First-principles data

crystal & symmetry & system & functional & result \\
\hline
GaAlPSb & Pmm2 & - & PBEsol & lowest zone-center optical phonon frequency (negative if imaginary) 70.96 cm-1; directionally averaged lattice thermal conductivity κ$_L$ at 300 K 24.63 W/m-K; average lattice thermal conductivity of the isotopically pure crystal at 300 K 25.23 W/m-K \\
Li$_3$Ga & Fm$\bar{3}$m, #225 & under biaxial strain of -2.4% in the (110) plane & HSEsol & lowest zone-center optical phonon frequency (negative if imaginary) 213.5 cm-1 \\
K$_2$HgSiS$_2$Se$_2$ & C2, #5 & - & PBEsol & lowest zone-center optical phonon frequency (negative if imaginary) 53.47 cm-1; mean electronic dielectric constant ε$_∞$ 5.964; directionally averaged long-wavelength refractive index 2.442 \\
HfNiP & P-6m2 & -1.2% biaxial strain in the (0001) plane & HSE06 & lowest zone-center optical phonon frequency (negative if imaginary) 143.0 cm-1 \\
In$_2$GaAsP$_2$ & I$\bar{4}$m2, #119 & - & PBEsol & lowest zone-center optical phonon frequency (negative if imaginary) 52.61 cm-1 \\
IrRhZnGa & F$\bar{4}$3m, #216 & - & PBEsol & lowest zone-center optical phonon frequency (negative if imaginary) 161.9 cm-1; electron-phonon mass enhancement parameter λ 0.107; electron mean free path at 300 K 37.54 nm \\
VMoF6 & R-3 & +0.75% uniaxial strain along [11-20] & HISS & lowest zone-center optical phonon frequency (negative if imaginary) 93.33 cm-1 \\
Ga$_2$NP & R3m, #160 & - & PET-OMat-S (machine-learned potential) & lowest zone-center optical phonon frequency (negative if imaginary) 64.78 cm-1 \\
HfZr$_2$ & P6/mmm, #191 & - & HSE06 & lowest zone-center optical phonon frequency (negative if imaginary) 102.4 cm-1 \\
In$_4$N$_2$PAs & P3m1, #156 & - & PET-OMat-S (machine-learned potential) & lowest zone-center optical phonon frequency (negative if imaginary) 36.37 cm-1 \\
In$_4$LaY & F$\bar{4}$3m, #216 & - & r2SCAN & lowest zone-center optical phonon frequency (negative if imaginary) 38.52 cm-1 \\
CdPbF6 & R-3 & - & r2SCAN & lowest zone-center optical phonon frequency (negative if imaginary) 91.69 cm-1 \\
chalcopyrite copper gallium selenide & - & - & PET-OMat-S+D3(BJ) (machine-learned potential) & lowest zone-center optical phonon frequency (negative if imaginary) 54.51 cm-1 \\
Cd$_3$Ga$_2$ & P$\bar{3}$m1, #164 & - & PBEsol & lowest zone-center optical phonon frequency (negative if imaginary) 58.18 cm-1 \\
Ag$_2$CdPbS$_2$Se$_2$ & Fmm2, #42 & - & MACE-MPA-0 (machine-learned potential) & lowest zone-center optical phonon frequency (negative if imaginary) 32.45 cm-1 \\
K$_2$CdZrO$_4$ & I$\bar{4}$, #82 & - & r²SCAN+D3(BJ)-ATM & lowest zone-center optical phonon frequency (negative if imaginary) 86.60 cm-1; mean electronic dielectric constant ε$_∞$ 3.108; directionally averaged long-wavelength refractive index 1.763; birefringence Δn (n$_e$ − n$_o$) -0.045 \\
In$_4$PSb$_3$ & R3m, #160 & under biaxial strain of -4.5% in the (0001) plane & PET-OMAD-S (machine-learned potential) & lowest zone-center optical phonon frequency (negative if imaginary) 25.27 cm-1 \\
IrPdCuAl & F$\bar{4}$3m, #216 & ε_[110] = -1%, uniaxial & r2SCAN & lowest zone-center optical phonon frequency (negative if imaginary) 154.4 cm-1 \\
CdZn$_3$S$_4$ & Amm2, #38 & - & PBEsol & lowest zone-center optical phonon frequency (negative if imaginary) 49.47 cm-1; mean electronic dielectric constant ε$_∞$ 6.199; directionally averaged long-wavelength refractive index 2.490 \\
Mg$_2$SeTe & R$\bar{3}$m, #166 & ε_[1$\bar{1}$00] = +0.5%, uniaxial & HSE06 & lowest zone-center optical phonon frequency (negative if imaginary) 72.93 cm-1 \\
Lu2HfN3 & P-3m1 & - & HSE06 & lowest zone-center optical phonon frequency (negative if imaginary) 101.9 cm-1 \\
Zr2Ni2Sn & Cmmm & +1.5% biaxial strain in the (010) plane & PBEsol & lowest zone-center optical phonon frequency (negative if imaginary) 86.99 cm-1 \\
Hf$_2$ZrAgN & P4/mmm, #123 & - & HSE06 & lowest zone-center optical phonon frequency (negative if imaginary) 105.6 cm-1 \\
V$_5$Sn & Cmmm, #65 & - & PBEsol & lowest zone-center optical phonon frequency (negative if imaginary) 126.2 cm-1 \\